{"formula": "decomposition of surface-bound Mo(PF₃)₂ to surface-bound Mo(PF₃) and PF₃ on silicon-terminated tetragonal MoSi₂(112)", "xc": "RPBE//rev-vdW-DF2", "remark": "the top lies below the separated reactants or products", "forward barrier E_a,fwd, referenced to the adsorbed reactant [eV]": 1.23}
{"formula": "an intermediate of the gas-phase ligand exchange YCl3 + AlH3 → YHCl2 + AlH2Cl", "case": "singlet, with both the old and the new bonds", "xc": "PW6B95-D3(BJ)//ωB97X-D3(BJ)", "remark": "not checked against measurements", "enthalpy minus the summed enthalpies of the isolated reactants, all at 298 K [kJ/mol]": -150.7}
{"formula": "AlN(10-10), with one NH2 on each top Al and one H on each top N", "case": "etch step *Al + *NH2 + HF(g) + HF(g) → *Al-F + HF(g) + NH3(g) (HF turning NH2 into NH3, with a second HF as the proton's relay), 0.93 nm² cell", "xc": "RPBE//r²SCAN+rVV10", "remark": "not checked against measurements", "E(separated products) − E(separated reactants) [eV]": -1.57, "energy of the adsorbed products relative to the separated reactants [eV]": -0.53, "ΔE_des for removal of both gas-phase products [eV]": -1.04}
{"formula": "free-standing HfO₂ slab (parent phase: tetragonal P42/nmc, orientation: (100), cation layers: 8)", "case": "indexed on a 3.6 × 3.6 × 5.2 Å cell, with 2 × (O replaced by 2 F) on each face per 37 Å² cell", "xc": "r²SCAN+rVV10", "remark": "not checked against measurements; it may have no barrier to the lower form; rough, as the bare film leaves this phase; only metastable", "ΔE per O → 2 F exchange vs. the bare slab (HF in, H₂O out, negative if favorable) [eV]": -2.183}
{"formula": "clean Rh(111)", "case": "Cl atom (bonded to 3 Rh of the surface) of the adsorbed product of the step TiCl4 → TiCl3* + Cl*, coverage 1.01 per nm²", "xc": "PBEsol ΔSCF on r²SCAN+rVV10 geometries", "remark": "not checked against measurements; the product may have lower forms", "Cl 2p3/2 binding energy plus the adsorbate-free surface's work function minus the 2p3/2 binding energy of Cl bonded to Ti in gaseous TiCl₄ [eV]": -2.07}
{"formula": "single Li atom on freestanding 1T-PtS₂ monolayer with one S vacancy in the top S layer", "xc": "HSE06+rVV10 on r²SCAN+rVV10 geometries", "remark": "not checked against measurements", "E_a for penetration of the sheet from above, from the landing site [eV]": 1.81, "activation energy for passing through the sheet from below, starting from the landing site [eV]": 1.87}
{"formula": "gas-phase dissociative ionization e⁻ + ZrCl4(SMe2) → ZrCl3(SMe2)⁺ + Cl + 2 e⁻", "xc": "PBE0-D3(BJ)//ωB97X-D3(BJ)", "remark": "not checked against measurements", "thermochemical threshold at 0 K [eV]": 10.76}
{"formula": "bare (0001) face of beta-Si₃N₄", "case": "surface Si atom (bonded to 3 N, and to S of the adsorbate; 0.3 Å below the adsorbate-free surface's top heavy atom) beside reacted EtSH (split into C2H5S (on N and Si) and H (on Si)), coverage 0.67 per nm²", "xc": "PBEsol ΔSCF on r²SCAN+rVV10 geometries", "remark": "its lab check passed, but had no case like this; the surface is metastable, as it has a lower form; other products may be lower", "BE(Si 2p3/2) relative to E_vac of the surface prior to adsorption (single-line experimental calibration) [eV]": 106.82, "ΔE_B(Si 2p3/2) relative to the substrate line [eV]": 0.09}
{"formula": "AlCl3 adsorbed on fluorinated bixbyite In2O3(111), with 10.1 F per nm²", "case": "coverage 0.56 per nm², intact", "xc": "ωB97M-V//r²SCAN+rVV10", "remark": "not checked against measurements; one of several forms of this termination; a bond of the surface opens", "adsorption energy relative to ½ Al₂Cl₆ [eV]": -2.17}
{"formula": "Σ3 (11-1)_1/(-1-15)_2 ATGB (rotation axis [1-10]) in diamond-cubic C", "xc": "DFT-PBEsol", "remark": "not checked against measurements; a lower structure may exist; the boundary was relaxed in a higher electronic state", "grain boundary energy [J/m^2]": 3.355}
{"formula": "N adsorbed on clean NiAl(110), coverage 17.3 nm⁻²", "case": "0.92 nm² cell", "xc": "r²SCAN+rVV10", "remark": "a rebuilt layer, which a real surface needn't reach", "mean Bader charge before the modification, lifted surface Al bonded to 2 N of the added atoms [e]": 1.51, "average Bader atomic charge after the modification, for lifted surface Al bonded to 2 of the added N [e]": 2.26, "average pre-modification Al–Ni bond distance over the unbroken backbonds of lifted surface Al coordinated to 2 added N [Å]": 2.481, "mean intact Al–Ni back-bond length after modification for a raised surface Al atom bound to 2 added N [Å]": 2.646}
{"formula": "glassy AlOF", "case": "reaction Al* + 3 F* + 2 Zn(C2H5)2(g) → Al vacancy + AlF(C2H5)2(g) + 2 ZnF(C2H5)(g) at a top Al atom (originally bonded to 4 F and 2 O), in a rebuilt form of the surface, 1.39 nm² cell", "xc": "ωB97M-V//r²SCAN+rVV10", "remark": "r2SCAN+rVV10 missed its lab check on which materials etch; one site of one small amorphous model", "ΔE_overall per atom removed [eV]": 6.75}
{"formula": "TiN (100), bare", "case": "reaction SiMe3Cl → C3H8ClSi* + H* (by C-H scission, with the H going to the surface's N; SiMe3Cl = chlorotrimethylsilane), 1.16 nm² cell", "xc": "RPBE//r²SCAN+rVV10", "remark": "not checked against measurements; its electronic state is in doubt", "reaction energy with the products still adsorbed, referenced to the separated reactants [eV]": 1.43}
{"formula": "SiClN(CH₃)₂* → N(CH₃)₂* + SiCl* on the Si-terminated TiSi(210) surface (b < c < a)", "xc": "RPBE//rev-vdW-DF2", "remark": "not checked against measurements", "reaction energy E_rxn, non-interacting separate adsorbates [eV]": 0.68}
{"formula": "Si(111) with every top Si atom bearing a single Cl", "case": "etch step (*Si)2SiCl2 + F2(g) → (*Si)SiCl2F + *SiF (F2 breaking the Si-Si back bond; once the site has reacted with 1 Cl2), 1.15 nm² cell", "xc": "HSE06-D3(BJ)//r²SCAN+rVV10", "remark": "r2SCAN+rVV10 missed its lab check on barriers; a lower path may exist; a structure isn't fully relaxed; an adsorbed atom starts beneath the surface; includes the strain of a crowded layer; other bonds change too", "activation barrier in the reverse direction [eV]": 7.92}
{"formula": "α-cristobalite SiO₂ (101) with silanol number α_OH = 4.9 nm⁻² (single silanols)", "case": "Si atom (in C4H12NOSi; bonded to O, N and C, and to O of the surface) of the adsorbed product of the step O-SiMe2(NMe2)* + N2O → O-SiMe(NMe2)(OMe)* + N2 (earlier: SiMe2(NMe2)2 binds at O-H and loses NMe2 as HNMe2), coverage 0.61 per nm²", "xc": "r²SCAN on r²SCAN+rVV10 geometries", "remark": "the product may have lower forms", "Bader atomic charge q(Si) in the electronic ground state [e]": 3.07, "Bader charge on core-ionised Si, counting the hole's positive charge [e]": 2.88, "core-hole-induced increase in the adsorbate's Bader electron count (overestimates CT)": 0.22}
{"formula": "breaking of the Nb-O bond in a cluster model of Nb₂O₅, NbO(OH)₂-ONbO(OH)₂, by aqueous H₂O₂ along a pathway that preserves the latter's O-O bond", "case": "3 further explicit waters, etchant at 1 mol/L, a path on which the metal first binds the new group", "xc": "LC-ωPBE-D3(BJ)/SMD//B3LYP-D4", "remark": "this method missed its lab check; includes the metal's uptake of water; the metal may hold too few waters; forms with a further bridge, which can be much lower, were left out", "complexation free energy at 25 °C (reactant complex minus separated reactants) [kJ/mol]": 4.0, "relative free energy ΔG of IM1 at 25 °C (bond still intact, new ligand other than water at the metal centre, separated reactants taken as zero) [kJ/mol]": -7.9, "ΔG of TS2 vs. separated reactants (H transfer, 25 °C) [kJ/mol]": -0.2, "Gibbs energy of the 2nd intermediate with respect to the infinitely separated reactants at 25 °C (bond retained, new group other than water coordinated to the metal) [kJ/mol]": -7.6, "G_rel of intermediate 3 (bond intact, new non-H2O ligand on metal, zero at separated reactants, 25 °C) [kJ/mol]": -11.7, "Gibbs free energy change from the separated reactants to the product complex at 25 °C [kJ/mol]": -17.8}
{"formula": "non-crystalline InGaZnO₄ formed by cooling at 270 kelvin per picosecond", "case": "Zn atom (bonded to 4 O; 2.64 Å from the defect) at an O vacancy (charge 0; the missing O was bonded to 1 In, 1 Ga and 2 Zn; nearest metals Ga at 1.5 Å, Zn at 1.8 Å, In at 2.3 Å, Zn at 2.6 Å and Ga at 3.4 Å)", "xc": "DFT-r2SCAN", "remark": "not checked against measurements; a learned potential made the glass; the structure isn't a minimum in HSE06; includes a lasting rearrangement of the glass; with the core hole its sign may differ", "Zn 1s XPS binding energy shift (initial-state approximation) referenced to the mean of all Zn sites in the defect-free film [eV]": 0.30, "defect-induced initial-state shift in the Zn 1s binding energy of the same atom [eV]": 0.42}
{"formula": "Ta–O bond breaking mediated by two HF in the Ta₂O₅ model compound TaO(OH)₂-OTaO(OH)₂ in water", "case": "3 further explicit waters, etchant at 1 mol/L, its parts already together, a path on which the metal first binds the new group", "xc": "ωB97M-V/C-PCM//B3LYP-D4", "remark": "this method missed its lab check; includes the metal's uptake of water; the metal may hold too few waters; forms with a further bridge, which can be much lower, were left out", "complexation free energy at 25 °C (reactant complex minus separated reactants) [kJ/mol]": -123.7, "relative Gibbs energy of TS1 (Ta-F bond forming and H transfer, 25 °C, separated reactants taken as zero) [kJ/mol]": -103.0, "relative free energy ΔG of IM1 at 25 °C (bond still intact, new ligand other than water at the metal centre, separated reactants taken as zero) [kJ/mol]": -188.4, "G(TS2) − ΣG(isolated reactants) for the Ta–F bond-forming step at 25 °C [kJ/mol]": -126.0, "Gibbs energy of the 2nd intermediate with respect to the infinitely separated reactants at 25 °C (bond retained, new group other than water coordinated to the metal) [kJ/mol]": -145.1, "G_rel of intermediate 3 (bond intact, new non-H2O ligand on metal, zero at separated reactants, 25 °C) [kJ/mol]": -228.9}
{"formula": "1L-BN on polar 1L-Ga₂Se₃ (α-In₂Se₃ type)", "case": "√7×√7 on √3×√3 cells, rotated by 11°, the polar layer strained to fit, as the polar layer's dipole switches from away from BN to toward it", "xc": "rev-vdW-DF2", "remark": "not checked against measurements", "total-energy change per area, ΔE_tot/A [meV Å⁻²]": 0.49, "shift of the electrostatic potential in the vacuum above relative to that in the vacuum below [V]": 2.107, "change in the site-averaged electrostatic potential difference (BN minus polar layer) [V]": 1.020}
{"formula": "the gas-phase dissociative ionization e⁻ + Mo(CO)3(PF3) → Mo(CO)3⁺ + PF3 + 2 e⁻", "xc": "r²SCAN-D4//ωB97X-D3(BJ)", "remark": "not checked against measurements", "thermochemical threshold at 0 K [eV]": 9.68}
{"formula": "polar Pca2₁ phase of HfO₂ with 12.5 cat.% Sn", "case": "stress-free, one quasi-random Hf28Sn4O64 cell, uniform polarization reversal through the tetragonal structure", "xc": "DFT (LDA)", "remark": "not checked against measurements; the tetragonal structure is no minimum here, so the path may pass by others", "ferroelectric switching energy barrier [meV per formula unit]": 71.1, "E_reversed − E_initial (dopants fixed in place) [meV per formula unit]": -0.3, "half of the polarisation reversal 2P_s along the c-axis [μC/cm²]": 54.1}
{"formula": "polar Pca2₁ phase of ZrO₂ with 6.25 cat.% Ti", "case": "clamped to the polar phase's (111) plane at -3% biaxial strain, in its own lowest orientation, one quasi-random Zr30Ti2O64 cell", "xc": "DFT-PBEsol", "remark": "not checked against measurements", "shortest pseudocubic lattice parameter [Å]": 4.986, "intermediate pseudocubic lattice constant [Å]": 4.999, "long-axis lattice parameter of the pseudocubic cell [Å]": 5.177}
{"formula": "indium phosphide (InP)", "sg": "No. 186", "case": "slip by 1/3[-12-10] on the (10-10) plane, between atomic planes 2.41 Å apart", "xc": "DFT-r2SCAN", "modulus of the Burgers vector for this slip [Å]": 4.169}